Computed values

Crystal & Symmetry & Case & Functional & Remark & Result & measured \\
\hline
CsPbIrH$_6$ & P3m1, no. 156 & neutral cesium vacancy (V$_{Cs}$), 72 atoms/cell & r2SCAN+rVV10 & - & net spin magnetic moment per cell 1 Bohr magnetons; maximum local spin moment 0.097 Bohr magnetons & - \\
Y$_5$SnSe$_4$ & I4/m, no. 87 & substitutional tellurium on the selenium site (Te$_{Se}$), 1 out of 12 & GGA-PBEsol & - & electronic density of states near the Fermi level (within about 0.4 eV) 0.411 states/eV per atom & - \\
AuCu$_4$Sn & F$\bar{4}$3m, no. 216 & substitutional indium on the tin site (In$_{Sn}$), 1 out of 4 & r²SCAN & - & unit cell dimension a 6.969 Å; doped-site bond distance d$_{avg}$, averaged over the 16 nearest neighbours 2.910 Å; volume change per atom -0.220 % & - \\
Sr2PtNiO6 & R-3 & neutral Sr vacancy, 40-atom cell, from the pure elements & optPBE-vdW & doubtful: it includes the strain energy of another functional's geometry & formation energy 7.9 eV & - \\
ZnAl(100) surface & P4/nmm, no. 129 & 12.7 Å slab & optB88-vdW & - & E$_{vac}$ − E$_F$ 4.3 eV & - \\
RbNbS$_3$(110) surface & Cmc2$_1$, no. 36 & 12.2 Å slab & GGA-PBEsol & - & conduction band minimum below the vacuum level 4.2 eV & - \\
zinc-blende indium(III) phosphide(110) surface & F$\bar{4}$3m, no. 216 & 6.2 Å slab & r2SCAN+SOC & doubtful: it includes the strain energy of another functional's geometry & E$_{surf}$ 0.8 J/m2 & surface energy 0.86 J/m² ((110) face, fracture surface energy) \\
NbW$_2$(100) surface & Cmmm, no. 65 & 9.6 Å slab & HSE & - & theoretical energy band gap 0.0 eV & - \\
Sb$_{10}$Se$_3$ & R$\bar{3}$m, no. 166 & substitutional bromine on the selenium site (Br$_{Se}$) (6-fold site), 1 out of 12 & r2SCAN+rVV10 & - & electronic density of states near the Fermi level (within about 0.4 eV) 0.195 states/eV per atom & - \\
LiAgSb$_2$O$_4$ & Pm, no. 6 & - & SOGGA & doubtful & orientationally averaged effective hole mass (harmonic average) 3.304 m_0 & - \\
Mg$_3$AgZn$_8$ & P3m1, no. 156 & neutral zinc vacancy (V$_{Zn}$) (site 2 of 4), 36 atoms/cell & r²SCAN & - & maximum atomic displacement in the host lattice 0.119 Å & - \\
La2Ir3NiP4 & P-4m2 & neutral P vacancy (site 1 of 3), 40-atom cell & PBEsol+DMFT & - & largest paramagnetic-state d-shell local moment at long times 0.109 Bohr magnetons; maximum instantaneous local moment of a d shell 1.006 Bohr magnetons & - \\
Ba$_2$Cu$_4$AsSb$_3$ & C222, no. 21 & substitutional phosphorus on the antimony site (P$_{Sb}$) (4-fold site), 1 out of 9 & OFR2 & doubtful: it includes the strain energy of another functional's geometry & substitution energy E$_{sub}$ -0.2 eV & - \\
Sc8P3S4O & R-3m & As substituting for P, 1 in 6 & GGA-PBEsol & - & electronic density of states near the Fermi level (within about 0.4 eV) 0.394 states/eV per atom & - \\
TaNbO$_5$ & C2, no. 5 & neutral niobium vacancy (V$_{Nb}$), 28 atoms/cell & r²SCAN & - & average outward relaxation of the first-neighbor shell around the defect -0.265 Å; maximum atomic displacement in the host lattice 1.696 Å & - \\
Sc5IrPt4 & P4/mmm & (110) surface, 9.3 Å film & HSE & doubtful: it includes the strain energy of another functional's geometry & E$_{surf}$ 1.4 J/m2 & - \\